DFT results

Crystal  Method  Remark  Result
glassy Sb₀.₄₂Se₀.₃₂Te₀.₂Ge₀.₀₆  r2SCAN+rVV10  a learned potential made the glass  density 5.518 g/cm³; Young's modulus 21.1 GPa; mean coordination 2.71; mean bond length 2.741 Å; formation energy -0.0750 eV/atom
glassy hafnium barium oxynitride (Ba/(Hf+Ba) = 0.39, N/(N+O) = 0.44)  r2SCAN+rVV10  a learned potential made the glass  density 7.594 g/cm³; Young's modulus 75.9 GPa; mean coordination of the cations 5.60; mean bond length 2.391 Å; formation energy -2.60 eV/atom
glassy Al₀.₃₉Zr₀.₃₉Ga₀.₁₇Hf₀.₀₅O₁.₇₂  r2SCAN+rVV10  a learned potential made the glass  density 4.948 g/cm³; Young's modulus 144 GPa; mean coordination of the cations 5.45; mean bond length 1.991 Å; formation energy -3.24 eV/atom
amorphous Ga47In30Hf14Sn9 oxide  r2SCAN+rVV10  a learned potential made the glass  density 6.606 g/cm³; Young's modulus 124 GPa; mean coordination of the cations 5.32; mean bond length 2.033 Å; formation energy -2.18 eV/atom
amorphous Sb23Ge18As13Te37.7Se8.3  a learned potential  -  density 5.505 g/cm³; number density 31.43 atoms/nm³; mean coordination 2.997
amorphous Si70Al23Ba7 oxynitride with 65% N  r2SCAN+rVV10  a learned potential made the glass  density 3.193 g/cm³; Young's modulus 162 GPa; mean coordination of the cations 4.32; mean bond length 1.910 Å; formation energy -1.77 eV/atom
melt-quenched amorphous Fe₀.₆₇B₀.₁₆Si₀.₁₂Ta₀.₀₅  DFT (r2SCAN)  a learned potential made the glass  density 7.752 g/cm³; mean coordination 12.0; mean bond length 2.506 Å; formation energy -0.0536 eV/atom
glassy Y₀.₄₈Ta₀.₂₆Zr₀.₂₆O₁.₈₉  r2SCAN+rVV10  a learned potential made the glass  density 6.253 g/cm³; Young's modulus 118 GPa; mean coordination of the cations 6.33; mean bond length 2.183 Å; formation energy -3.61 eV/atom
glassy Te₀.₅₂Se₀.₃₂Ge₀.₁₆  r2SCAN+rVV10  a learned potential made the glass  density 5.068 g/cm³; Young's modulus 17.5 GPa; mean coordination 2.43; mean bond length 2.590 Å; formation energy -0.0110 eV/atom
glassy Ba₀.₄₃Nb₀.₄₂La₀.₀₈Si₀.₀₇O₁.₇₄  r2SCAN+rVV10  a learned potential made the glass  density 4.935 g/cm³; Young's modulus 51.3 GPa; mean coordination of the cations 6.37; mean bond length 2.413 Å; formation energy -3.18 eV/atom
glassy Se₀.₇₂As₀.₂₈  r2SCAN+rVV10  a learned potential made the glass  density 4.329 g/cm³; Young's modulus 13.7 GPa; mean coordination 2.28; mean bond length 2.408 Å; formation energy 0.00322 eV/atom
glassy InZnGaOx (In:Zn:Ga = 73:17:10)  r2SCAN+rVV10  a learned potential made the glass  density 6.568 g/cm³; Young's modulus 110 GPa; mean coordination of the cations 5.27; mean bond length 2.115 Å; formation energy -1.77 eV/atom